DFT results

* [Ge(C4H3O5)(OH)3]2- (solvent: water), trigonal bipyramidal, singlet, ligand bound by 1 alcohol O and 1 carboxyl O; ligand, in any protonation state: L-malate: B3LYP-D4/C-PCM with no outer waters Ge–O (ligand alcohol) bond distance 1.825 Å, Ge–O_carboxyl bond distance 2.058 Å, minimum germanium–oxygen bond length to an OH ligand 1.800 Å, longest Ge–O(hydroxo) distance 1.836 Å